Relaxed structures from a DFT study of an O vacancy near the interface of HfO2/SiO2 on Si(001) (model 2)

They can include metastable forms and reference structures, such as a clean host or a free molecule. Learned potentials proposed many of the starting structures, and made any amorphous part.

A periodic cell (H4Hf33O129Si122, charge +2), relaxed in r2SCAN:
288
Lattice="10.8885 0 0 0 10.8885 0 -0.2638 -0.329 39.0348" pbc="T T T"
O 7.913 8.028 0.175
O 2.7 8.111 0.262
O 2.623 2.607 0.359
Si 8.975 9.221 0.56
Si 7.313 1.691 0.657
Si 8.947 3.484 0.743
Si 6.806 6.925 0.689
Si 1.602 6.955 0.659
Si 1.54 1.474 0.831
Si 3.687 3.759 0.824
Si 3.805 9.233 0.756
Si 10.73 8.086 1.763
Si 5.423 2.58 1.864
Si 7.999 5.287 1.917
Si 10.734 2.589 2.008
Si 8.053 10.807 2.039
Si 2.576 5.357 2.102
Si 5.335 8.075 2.087
Si 2.652 10.763 2.08
Si 9.429 6.683 3.217
Si 4.073 1.252 3.333
Si 6.668 3.962 3.332
Si 1.188 9.38 3.29
Si 9.481 1.181 3.406
Si 1.175 3.991 3.383
Si 3.999 6.67 3.417
Si 6.67 9.474 3.404
Si 8.083 8.045 4.639
Si 2.639 2.615 4.654
Si 8.065 2.591 4.67
Si 5.341 5.292 4.74
Si 10.728 5.363 4.703
Si 2.579 8.044 4.674
Si 10.811 10.718 4.746
Si 5.328 10.794 4.775
Si 1.303 1.228 6.032
Si 9.4 3.96 6.047
Si 1.246 6.686 6.049
Si 6.725 6.681 6.028
Si 6.722 1.258 6.076
Si 3.968 3.949 6.08
Si 3.94 9.397 6.057
Si 9.423 9.372 6.07
Si 5.361 2.605 7.429
Si 10.805 2.591 7.368
Si 2.604 5.327 7.411
Si 8.056 5.32 7.408
Si 5.333 8.025 7.38
Si 10.795 8.027 7.424
Si 2.616 10.761 7.427
Si 8.065 10.757 7.411
Si 9.444 1.237 8.746
Si 6.7 9.372 8.745
Si 4.004 1.221 8.753
Si 1.258 3.947 8.754
Si 6.716 3.974 8.794
Si 3.977 6.68 8.773
Si 9.434 6.657 8.759
Si 1.255 9.394 8.786
Si 2.649 2.592 10.082
Si 8.127 2.623 10.127
Si 5.336 5.322 10.139
Si 10.771 5.288 10.115
Si 8.076 8.016 10.101
Si 5.351 10.736 10.095
Si 10.75 10.733 10.118
Si 2.628 8.045 10.153
Si 1.26 1.224 11.381
Si 6.756 1.204 11.39
Si 4 3.924 11.48
Si 1.224 6.651 11.458
Si 6.739 6.666 11.477
Si 4.012 9.413 11.507
Si 9.395 9.364 11.505
Si 9.469 3.971 11.567
Si 2.577 -0.087 12.774
Si 5.432 2.525 12.758
Si 0.022 2.562 12.829
Si 2.594 5.295 12.787
Si 5.444 8.071 12.833
Si 8.039 10.77 12.831
Si 8.035 5.316 12.919
Si 10.739 7.972 12.858
Si 4.045 6.647 14.032
Si 9.499 1.199 14.115
Si 3.964 1.284 14.097
Si 1.256 9.379 14.109
Si 6.716 3.834 14.24
Si 1.368 3.897 14.266
Si 9.339 6.705 14.343
Si 6.673 9.504 14.305
Si 4.96 4.937 15.315
Si 2.858 8.175 15.296
Si 3.397 3.152 15.435
Si 10.506 4.951 15.402
Si 8.364 2.663 15.525
Si 4.886 10.556 15.516
Si 10.646 10.555 15.455
Si 8.287 8.471 15.666
O 9.402 3.862 15.918
O 3.885 9.309 15.895
O 9.511 9.497 16.038
O 2.226 7.336 16.544
H 0.395 0.302 16.643
H 5.254 5.304 16.732
O 0.311 5.401 16.794
O 8.038 1.88 16.934
O 5.088 0.393 16.983
O 3.826 2.734 17.008
O 7.585 8.286 17.178
Si 1.226 6.505 17.457
Si 4.663 1.675 17.886
O 0.188 7.596 18.076
Si 7.604 1.431 18.418
O 2.104 5.638 18.523
O 7.625 10.675 18.52
O 6.087 2.025 18.632
Si 7.613 9.072 18.583
O 3.592 1.431 19.119
O 4.034 7.308 19.069
O 4.164 9.873 19.385
Si 10.459 7.921 19.503
O 8.889 8.47 19.466
O 8.634 1.986 19.553
O 6.4 8.52 19.554
Si 3.105 6.116 19.672
Si 4.809 8.477 19.855
Si 3.681 0.277 20.202
O 4.123 5.009 20.242
O 10.115 6.535 20.321
O 0.579 8.819 20.331
O 6.703 5.8 20.585
O 10.497 3.631 20.672
Si 9.673 2.22 20.783
O -0.14 0.962 20.862
O 2.105 6.598 20.88
O 2.3 -0.167 20.987
Si 5.429 5.033 21.194
Hf 8.229 6.864 21.232
O 4.657 0.653 21.424
O 4.301 8.329 21.415
O 5.701 3.512 21.647
Hf 2.036 8.477 21.663
Hf 0.107 5.217 21.764
Si 1.018 0.472 21.865
O 7.067 10.518 21.857
O 8.881 2.154 22.22
O 9.12 8.72 22.249
O 9.089 5.656 22.417
Si 5.688 0.206 22.539
O 6.82 7.913 22.485
O 5.093 5.678 22.73
Si 7.671 9.29 22.724
O 0.742 9.98 22.726
O 1.509 1.639 22.836
O 0.613 7.284 22.912
O 1.976 4.93 23.024
O 10.661 3.92 23.304
O 6 1.457 23.542
Hf 4.946 7.673 23.511
O 2.943 8.114 23.492
Hf 5.43 3.561 23.573
O 5.327 9.927 23.646
Hf 10.434 8.719 23.89
Hf 9.06 2.991 23.969
Hf 1.527 3.178 24.089
O 3.649 2.921 24.261
O 7.259 3.847 24.301
O 7.916 9.752 24.271
Hf 2.017 6.446 24.367
O 9.06 7.471 24.832
O 3.848 6.469 25.14
O 10.674 2.197 25.223
O 6.187 7.436 25.163
Hf 6.553 0.276 25.298
O 8.195 1.672 25.407
O 0.812 5.076 25.389
O -0.087 10.068 25.418
O 0.723 7.673 25.56
O 5.277 4.341 25.802
O 9.148 4.29 25.983
Hf 10.062 6.132 26.02
O 1.954 3.031 26.114
O 5.778 1.898 26.218
Hf 7.729 8.408 26.167
Hf 3.911 2.766 26.346
Hf 9.752 0.647 26.392
Hf 7.166 3.468 26.429
O 5.516 10.013 26.455
Hf 5.242 6.268 26.655
O 8.139 10.33 26.653
Hf 0.207 3.506 27.025
Hf 1.075 9.197 27.02
O 9.165 7.458 27.346
O 2.994 8.925 27.258
O 3.384 1.054 27.359
O 6.854 5.137 27.531
O 6.506 7.712 27.653
O 9.766 2.115 27.817
O -0.09 5.401 27.823
O 0.1 -0.146 27.947
O 3.86 3.656 28.189
O 3.924 6.337 28.211
Hf 4.46 10.24 28.157
O 7.286 2.698 28.386
O 0.838 7.909 28.536
O 1.129 2.604 28.581
O 6.532 10.191 29.052
Hf 3.027 2.068 29.183
Hf 10.058 6.877 29.177
Hf 2.793 7.825 29.305
O 2.587 10.02 29.438
O 4.655 0.912 29.519
Hf 7.198 4.463 29.494
O 4.633 8.597 29.542
Hf 10.687 1.291 29.559
Hf 6.575 8.162 29.58
Hf 6.651 1.22 29.741
O 9.013 5.202 29.716
Hf 4.186 4.987 29.881
O 6.087 6.129 29.952
O 8.746 8.323 29.962
O 8.717 0.696 30.078
O 5.564 3.366 30.191
O 1.755 1.29 30.616
O 2.821 3.587 30.626
O 2.791 6.193 30.555
O -0.036 10.393 30.905
O -0.138 6.362 30.995
O 10.647 2.76 31.138
O 1.903 8.279 31.229
Hf 8.953 9.981 31.221
Hf 2.008 10.205 31.288
O 7.792 3.769 31.409
Hf 9.746 4.595 31.592
O 6.979 9.012 31.615
O 6.513 1.244 31.692
Hf 1.673 2.864 32.057
O 4.878 4.931 32.067
Hf 6.001 3.069 32.256
Hf 1.504 6.566 32.294
O 3.841 10.339 32.35
O 0.842 4.596 32.536
O 3.924 2.21 32.621
O 5.16 7.543 32.691
Si 6.443 8.386 32.944
O 1.771 0.761 33.11
Si 3.633 0.754 33.208
Si 4.614 6.046 33.214
O 8.9 10.235 33.205
O 8.994 5.356 33.253
O 3.068 6.228 33.492
O 0.46 7.605 33.607
O 6.281 3.296 34.186
O 7.288 8.51 34.257
O 5.621 5.826 34.44
O 1.54 2.716 34.524
Si 8.544 9.602 34.653
O 3.435 0.742 34.837
Si 1.838 1.112 34.759
Si 9.169 5.144 34.844
O 10.127 3.839 35.053
Si -0.042 7.65 35.135
Si 6.272 4.539 35.208
O 9.862 8.938 35.291
O 9.896 6.401 35.522
O 7.783 4.912 35.619
Si 0.713 3.653 35.656
O 0.861 0.424 35.788
O 1.537 4.99 35.834
O 7.837 10.482 35.8
O 1.247 7.592 36.129
O 5.349 4.33 36.491
Si 1.871 6.249 36.827
O 9.487 1.097 37.033
O 0.67 2.712 36.962
O 3.489 6.273 36.954
Si 0.188 1.166 37.123
Si 8.289 0.033 37.317
Si 4.606 5.259 37.593
O 7.076 0.757 38.109
O 8.922 9.681 38.149
O 1.077 5.949 38.207
O 0.76 0.48 38.437
H 9.066 3.517 38.383
O 5.728 6.096 38.386
O 3.834 4.185 38.483
H 4.157 9.498 38.572

A periodic cell (H4Hf33O129Si122, charge +1, net moment 1 μB), relaxed in r2SCAN:
288
Lattice="10.8885 0 0 0 10.8885 0 -0.2638 -0.329 39.0348" pbc="T T T"
O 7.959 8.004 0.177
O 2.744 8.08 0.248
O 2.694 2.581 0.351
Si 9.034 9.193 0.52
Si 7.395 1.663 0.615
Si 1.658 6.897 0.558
Si 6.842 6.895 0.632
Si 1.609 1.42 0.715
Si 9.011 3.468 0.696
Si 3.854 9.198 0.708
Si 3.763 3.737 0.762
Si 10.788 8.036 1.717
Si 5.487 2.543 1.831
Si 10.796 2.54 1.935
Si 8.043 5.258 1.881
Si 2.698 10.733 2.035
Si 8.107 10.776 2.021
Si 2.63 5.327 2.051
Si 5.378 8.043 2.057
Si 9.473 6.653 3.175
Si 1.232 9.348 3.241
Si 4.117 1.221 3.288
Si 1.226 3.949 3.319
Si 6.713 3.936 3.297
Si 9.535 1.161 3.365
Si 4.034 6.643 3.38
Si 6.714 9.444 3.368
Si 2.68 2.583 4.623
Si 8.111 2.567 4.647
Si 8.126 8.013 4.616
Si 5.379 5.263 4.713
Si 10.773 5.322 4.66
Si 2.614 8.02 4.652
Si 10.854 10.687 4.713
Si 5.367 10.767 4.748
Si 1.338 1.202 6.003
Si 6.757 1.234 6.048
Si 9.441 3.939 6.021
Si 1.274 6.655 6.018
Si 6.758 6.656 6.003
Si 9.459 9.349 6.041
Si 3.975 9.375 6.032
Si 4.002 3.923 6.052
Si -0.05 2.565 7.355
Si 5.39 2.581 7.415
Si 2.636 5.302 7.395
Si 8.089 5.298 7.395
Si 5.365 8.001 7.369
Si 10.818 7.997 7.41
Si 2.647 10.738 7.414
Si 8.097 10.732 7.397
Si 4.029 1.202 8.743
Si 9.469 1.217 8.731
Si 1.283 3.929 8.74
Si 6.725 9.354 8.735
Si 6.743 3.954 8.778
Si 9.449 6.641 8.758
Si 4.003 6.659 8.761
Si 1.281 9.367 8.766
Si 2.672 2.577 10.084
Si 8.147 2.601 10.124
Si 5.364 5.305 10.139
Si 10.793 5.27 10.115
Si 8.083 7.999 10.119
Si 5.373 10.714 10.097
Si 10.771 10.706 10.109
Si 2.648 8.023 10.15
Si 1.277 1.201 11.367
Si 6.77 1.19 11.392
Si 4.023 3.916 11.481
Si 1.238 6.639 11.461
Si 6.736 6.656 11.505
Si 4.029 9.391 11.508
Si 9.408 9.354 11.51
Si 9.48 3.957 11.562
Si 2.596 -0.1 12.777
Si 0.027 2.53 12.819
Si 5.449 2.515 12.773
Si 2.611 5.286 12.798
Si 8.056 5.309 12.939
Si 10.748 7.96 12.872
Si 5.423 8.051 12.887
Si 8.043 10.757 12.851
Si 9.499 1.196 14.128
Si 3.977 1.269 14.102
Si 4.006 6.637 14.111
Si 1.266 9.377 14.105
Si 1.383 3.858 14.233
Si 6.731 3.83 14.252
Si 6.672 9.498 14.33
Si 9.351 6.706 14.371
Si 4.967 4.916 15.343
Si 10.547 4.937 15.393
Si 2.803 8.18 15.394
Si 3.399 3.132 15.456
Si 10.659 10.554 15.461
Si 8.377 2.666 15.564
Si 4.879 10.557 15.567
Si 8.284 8.478 15.721
O 9.428 3.867 15.908
O 3.877 9.306 15.907
O 9.537 9.485 16.022
H 0.422 0.304 16.636
O 0.475 5.339 16.714
O 2.072 7.49 16.664
H 5.275 5.27 16.757
O 5.046 0.419 17.004
O 8.041 1.894 16.952
O 3.794 2.724 17.017
O 7.555 8.33 17.188
Si 1.187 6.481 17.556
Si 4.642 1.694 17.945
O -0.004 7.332 18.225
Si 7.602 1.46 18.464
O 7.546 10.712 18.505
O 6.082 2.08 18.617
O 2.145 5.637 18.552
Si 7.573 9.1 18.635
O 3.885 7.446 19.101
O 3.58 1.492 19.173
O 8.906 8.628 19.42
O 4.183 9.974 19.423
O 6.327 8.519 19.518
O 8.651 2.025 19.556
Si 10.335 7.889 19.634
Si 3.076 6.191 19.741
Si 4.754 8.548 19.907
Si 3.628 0.327 20.27
O 4.188 5.169 20.265
O 0.583 8.759 20.309
O 10.462 3.806 20.581
O 9.941 6.587 20.583
Si 9.648 2.399 20.826
O 6.792 5.785 20.794
O 2.021 6.56 20.94
O 2.216 -0.129 20.966
O 10.728 1.148 21.012
Si 5.421 5.109 21.313
O 4.571 0.688 21.514
O 4.254 8.375 21.457
O 5.565 3.555 21.692
O 6.975 10.455 21.717
Hf 8.261 6.682 21.752
Hf 1.946 8.505 21.765
Si 1.006 0.537 21.944
Hf 0.253 5.235 21.854
O 8.765 2.447 22.193
O 9.111 8.624 22.23
Si 5.696 0.214 22.532
O 6.83 7.955 22.671
Si 7.717 9.355 22.669
O 0.662 10.009 22.711
O 5.082 5.759 22.819
O 1.667 1.57 22.948
O 9.215 5.426 22.859
O 0.566 7.355 22.998
O 0.01 3.688 23.069
O 2.041 5.018 23.149
O 6.105 1.484 23.466
Hf 5.415 3.5 23.632
O 2.923 8.189 23.562
Hf 4.926 7.71 23.657
O 5.408 9.98 23.702
Hf 9.13 3.319 23.941
O 8.179 10.075 24.044
Hf 1.631 3.183 24.143
Hf 10.354 8.864 24.067
O 3.69 2.766 24.323
O 7.207 3.977 24.283
Hf 1.953 6.555 24.5
O 8.937 7.727 25.017
Hf 6.71 0.357 25.232
O -0.113 2.401 25.224
O 3.814 6.516 25.196
O 8.28 1.846 25.28
O 6.145 7.486 25.314
O 0.64 5.209 25.366
O 0.088 10.243 25.438
O 0.644 7.812 25.643
O 5.218 4.33 25.868
O 9.094 4.466 25.934
O 5.842 1.912 26.147
Hf 9.962 6.325 26.147
O 2.065 3.334 26.162
Hf 9.822 0.816 26.297
Hf 3.93 2.684 26.426
Hf 7.176 3.573 26.402
O 5.725 9.998 26.447
Hf 7.478 8.527 26.504
O 8.232 10.447 26.538
Hf 5.153 6.246 26.777
Hf 0.237 3.692 27.043
O 3.337 0.902 27.25
O 3.107 8.708 27.248
Hf 1.216 9.396 27.181
O 6.837 5.199 27.547
O 8.937 7.503 27.528
O 9.745 2.306 27.695
O 0.083 0.035 27.894
O -0.168 5.528 27.884
O 6.222 7.73 27.875
Hf 4.508 10.05 28.135
O 7.248 2.758 28.304
O 3.881 3.418 28.338
O 3.816 6.126 28.274
O 1.128 2.694 28.547
O 0.732 7.983 28.499
O 6.48 10.05 29.056
Hf 2.892 1.797 29.168
O 2.32 10.016 29.191
Hf 9.923 7.067 29.326
Hf 2.712 7.645 29.281
O 4.628 0.776 29.425
Hf 10.512 1.338 29.449
Hf 6.624 1.217 29.543
Hf 7.168 4.449 29.528
O 8.625 0.679 29.589
O 4.433 8.56 29.67
O 8.891 5.365 29.752
Hf 6.372 8.069 29.928
Hf 4.127 4.712 30.022
O 5.929 5.981 30.012
O 8.515 8.343 30.142
O 5.655 3.145 30.266
O 1.497 1.194 30.496
O 2.706 5.969 30.55
O 2.927 3.183 30.839
O 10.5 10.422 30.806
O -0.162 6.361 31.026
O 10.493 2.776 31.063
O 1.798 8.158 31.097
Hf 1.632 10.13 31.176
Hf 8.514 10.255 31.222
O 7.844 3.758 31.384
O 7.07 1.081 31.472
Hf 9.706 4.637 31.58
O 6.684 9.246 31.658
Hf 1.399 2.652 32.032
O 3.416 10.275 32.001
O 4.937 4.73 32.138
Hf 6.144 2.81 32.297
Hf 1.548 6.467 32.28
O 0.822 4.51 32.514
O 5.266 7.485 32.566
O 1.209 0.663 32.922
O 4.823 1.421 32.888
Si 4.744 6.022 33.143
Si 5.925 8.918 33.083
Si 4.327 -0.083 33.216
O 8.846 10.288 33.198
O 9.033 5.278 33.31
O 3.174 6.203 33.417
O 0.518 7.543 33.592
O 6.526 3.299 34.162
O 7.102 8.645 34.196
Si 1.814 0.819 34.417
O 1.719 2.534 34.393
O 5.703 5.802 34.427
O 3.276 0.155 34.515
Si 8.437 9.537 34.566
Si 9.282 5.023 34.87
O 10.265 3.709 35.014
Si -0.048 7.582 35.083
Si 6.411 4.541 35.157
O 9.737 8.773 35.202
Si 0.897 3.499 35.506
O 0.886 0.322 35.645
O 10.05 6.252 35.559
O 1.673 4.872 35.748
O 7.906 4.859 35.698
O 7.916 10.477 35.804
O 1.267 7.536 36.094
O 5.461 4.301 36.45
Si 1.913 6.171 36.703
O 0.859 2.609 36.861
O 3.532 6.231 36.915
Si 0.336 1.078 36.976
O 9.621 1.072 37.08
Si 8.406 0.016 37.267
Si 4.674 5.226 37.498
O 7.189 0.729 38.101
O 1.159 5.875 38.136
O 9.007 9.661 38.151
O 0.921 0.409 38.327
H 9.123 3.516 38.343
O 3.938 4.153 38.446
O 5.756 6.088 38.352
H 4.215 9.464 38.535

A periodic cell (H4Hf33O129Si122, charge +1, net moment 1 μB), relaxed in r2SCAN:
288
Lattice="10.8885 0 0 0 10.8885 0 -0.2638 -0.329 39.0348" pbc="T T T"
O 8.02 8.032 0.185
O 2.799 8.081 0.287
O 2.745 2.6 0.37
Si 7.505 1.7 0.609
Si 1.699 6.92 0.65
Si 9.103 9.211 0.555
Si 9.093 3.504 0.735
Si 6.904 6.94 0.689
Si 1.67 1.439 0.778
Si 3.794 3.756 0.848
Si 3.902 9.21 0.757
Si 5.558 2.559 1.816
Si 10.837 8.064 1.763
Si 8.102 5.288 1.902
Si 10.858 2.558 1.976
Si 8.165 10.801 2.019
Si 2.666 5.339 2.122
Si 5.434 8.071 2.099
Si 2.756 10.749 2.077
Si 9.523 6.677 3.214
Si 4.186 1.248 3.307
Si 6.771 3.948 3.306
Si 1.286 9.369 3.284
Si 9.586 1.175 3.389
Si 1.266 3.963 3.381
Si 4.091 6.662 3.42
Si 6.771 9.481 3.395
Si 2.74 2.598 4.641
Si 8.173 8.041 4.632
Si 8.162 2.582 4.655
Si 5.436 5.273 4.724
Si 10.812 5.341 4.694
Si 2.668 8.035 4.675
Si 0.014 10.706 4.736
Si 5.42 10.791 4.765
Si 1.393 1.218 6.021
Si 9.481 3.95 6.044
Si 1.326 6.672 6.04
Si 6.809 6.672 6.016
Si 4.026 9.393 6.05
Si 6.81 1.254 6.066
Si 4.057 3.938 6.07
Si 9.509 9.365 6.063
Si -0.002 2.577 7.359
Si 5.441 2.594 7.423
Si 2.683 5.313 7.4
Si 8.132 5.311 7.402
Si -0.018 8.012 7.417
Si 5.411 8.013 7.37
Si 2.695 10.75 7.422
Si 8.143 10.748 7.403
Si 4.077 1.214 8.748
Si 9.518 1.229 8.738
Si 1.33 3.938 8.745
Si 6.771 9.364 8.737
Si 6.786 3.968 8.789
Si 9.502 6.65 8.757
Si 4.047 6.672 8.764
Si 1.326 9.383 8.778
Si 2.713 2.582 10.077
Si 8.193 2.613 10.119
Si -0.051 5.276 10.109
Si 5.399 5.313 10.133
Si 2.692 8.033 10.146
Si 8.136 8.006 10.099
Si 5.417 10.722 10.09
Si 10.814 10.719 10.11
Si 1.317 1.215 11.373
Si 6.817 1.196 11.383
Si 4.058 3.918 11.475
Si 1.281 6.645 11.454
Si 6.789 6.662 11.477
Si 4.07 9.402 11.503
Si 9.452 9.357 11.501
Si 9.526 3.962 11.561
Si 5.484 2.514 12.75
Si 2.628 -0.098 12.766
Si 0.07 2.545 12.822
Si 2.647 5.286 12.783
Si 5.486 8.058 12.842
Si 8.091 10.76 12.83
Si 8.086 5.308 12.912
Si 10.787 7.961 12.855
Si 4.08 6.637 14.05
Si 9.542 1.192 14.12
Si 4.009 1.278 14.087
Si 1.3 9.373 14.101
Si 6.762 3.827 14.23
Si 1.409 3.888 14.252
Si 9.377 6.702 14.341
Si 6.713 9.503 14.305
Si 5.003 4.919 15.315
Si 2.882 8.168 15.31
Si 3.428 3.143 15.425
Si 10.543 4.943 15.386
Si 8.397 2.658 15.526
Si 10.687 10.543 15.454
Si 4.918 10.552 15.518
Si 8.316 8.47 15.674
O 9.444 3.852 15.909
O 3.923 9.299 15.887
O 9.55 9.487 16.035
H 0.442 0.284 16.642
O 2.218 7.375 16.569
H 5.303 5.276 16.733
O 0.361 5.394 16.767
O 8.043 1.888 16.932
O 5.092 0.39 16.985
O 3.825 2.723 16.998
O 7.593 8.299 17.173
Si 1.227 6.512 17.47
Si 4.655 1.668 17.891
O 0.146 7.561 18.084
Si 7.598 1.439 18.419
O 2.102 5.644 18.529
O 7.615 10.683 18.506
O 6.08 2.033 18.622
Si 7.593 9.08 18.588
O 3.576 1.429 19.111
O 4.023 7.304 19.079
O 4.113 9.873 19.379
Si 10.426 7.911 19.515
O 6.364 8.543 19.541
O 8.863 8.477 19.467
O 8.616 1.999 19.552
Si 3.086 6.124 19.694
Si 4.774 8.488 19.866
Si 3.634 0.276 20.203
O 4.093 5.01 20.263
O 10.071 6.539 20.345
O 0.552 8.82 20.319
O 6.66 5.82 20.61
O 10.459 3.642 20.688
Si 9.635 2.234 20.805
O 10.704 0.971 20.877
O 2.075 6.61 20.884
O 2.25 -0.151 20.986
Si 5.394 5.045 21.227
Hf 8.19 6.878 21.269
O 4.612 0.65 21.421
O 4.26 8.348 21.422
O 5.668 3.524 21.673
Hf 1.99 8.482 21.684
Hf 0.06 5.225 21.804
Si 0.971 0.476 21.883
O 7.008 10.513 21.867
O 8.822 2.163 22.224
O 9.064 8.73 22.26
O 9.04 5.668 22.448
O 6.768 7.916 22.513
Si 5.631 0.206 22.55
Si 7.617 9.296 22.75
O 0.698 9.979 22.73
O 5.041 5.69 22.753
O 1.458 1.641 22.854
O 0.567 7.294 22.915
O 1.902 4.946 23.037
O 10.59 3.914 23.317
O 5.93 1.459 23.544
O 2.898 8.117 23.503
Hf 5.368 3.553 23.601
Hf 4.897 7.671 23.551
O 5.265 9.932 23.662
Hf 10.375 8.72 23.92
Hf 8.987 2.985 23.993
Hf 1.455 3.187 24.107
O 3.568 2.958 24.265
O 7.191 3.846 24.323
O 7.854 9.767 24.29
Hf 1.961 6.463 24.397
O 8.992 7.475 24.83
O 10.586 2.187 25.232
O 3.795 6.484 25.165
O 6.125 7.453 25.203
Hf 6.456 0.261 25.323
O 8.099 1.672 25.42
O 0.746 5.09 25.394
O 10.712 10.073 25.426
O 0.655 7.687 25.558
O 5.223 4.363 25.817
O 9.068 4.289 25.966
Hf 9.992 6.135 26.024
O 1.861 3.04 26.119
O 5.679 1.919 26.172
Hf 7.672 8.406 26.214
Hf 9.652 0.643 26.414
Hf 3.825 2.797 26.358
Hf 7.085 3.442 26.449
O 5.404 10.044 26.495
Hf 5.182 6.285 26.709
O 8.036 10.332 26.68
Hf 0.089 3.497 27.025
Hf 0.981 9.219 27.064
O 9.124 7.467 27.337
O 2.898 8.971 27.252
O 3.303 1.101 27.365
O 6.805 5.115 27.553
O 6.469 7.728 27.707
O 9.601 2.135 27.827
O 10.675 5.376 27.831
O -0.028 -0.12 27.943
O 3.78 3.704 28.169
O 3.83 6.371 28.216
Hf 4.345 10.291 28.204
O 7.082 2.624 28.447
O 0.75 7.889 28.537
O 0.988 2.587 28.552
O 6.413 10.296 29.121
Hf 2.888 2.13 29.176
Hf 9.966 6.868 29.207
Hf 2.682 7.913 29.362
O 2.462 10.043 29.422
Hf 7.09 4.462 29.511
O 4.556 8.628 29.516
O 4.532 0.993 29.552
Hf 10.537 1.324 29.611
Hf 6.482 8.193 29.676
O 8.89 5.208 29.777
Hf 6.495 1.261 29.887
Hf 4.065 5.029 29.868
O 6.001 6.137 29.947
O 8.678 8.321 29.914
O 5.434 3.415 30.242
O 8.496 0.767 30.315
O 2.642 3.683 30.53
O 1.631 1.333 30.573
O 2.768 6.288 30.605
O -0.162 10.436 30.761
O -0.172 6.328 30.987
O 10.533 2.767 31.129
O 1.774 8.34 31.266
Hf 8.877 9.946 31.269
Hf 1.879 10.294 31.349
O 7.669 3.633 31.4
Hf 9.721 4.574 31.607
O 6.952 9.06 31.634
O 3.768 10.507 31.966
O 5.89 1.207 32.121
Hf 1.647 2.823 32.086
O 4.802 5.058 32.137
Hf 5.854 3.319 32.325
Hf 1.482 6.567 32.309
O 3.758 2.395 32.413
O 0.811 4.584 32.542
Si 4.34 0.885 32.73
O 5.193 7.646 32.792
Si 6.793 7.932 32.833
O 1.467 0.736 33.023
O 8.992 10.19 33.223
O 8.983 5.166 33.314
Si 4.596 6.211 33.296
O 3.036 6.349 33.551
O 0.384 7.542 33.607
O 6.207 3.332 34.236
O 7.43 8.412 34.241
O 3.771 0.741 34.307
O 1.772 2.692 34.443
Si 2.166 1.041 34.467
O 5.605 5.848 34.515
Si 8.588 9.51 34.648
Si 9.243 5.018 34.899
O 10.265 3.756 35.096
Si -0.039 7.589 35.153
Si 6.293 4.569 35.259
O 9.918 8.897 35.348
O 9.93 6.314 35.547
Si 0.899 3.556 35.594
O 1.44 0.381 35.742
O 7.837 4.808 35.661
O 1.655 4.932 35.828
O 7.921 10.424 35.809
O 1.278 7.532 36.114
O 5.414 4.341 36.571
O 9.852 0.872 36.811
Si 1.933 6.208 36.8
O 0.899 2.618 36.9
Si 0.554 1.03 36.974
O 3.549 6.296 36.964
Si 8.551 -0.009 37.24
Si 4.665 5.306 37.623
O 7.418 0.826 38.063
O 1.164 5.92 38.207
O 9.102 9.655 38.163
O 0.996 0.408 38.382
H 9.219 3.509 38.37
O 5.791 6.156 38.401
O 3.897 4.26 38.549
H 4.253 9.47 38.573
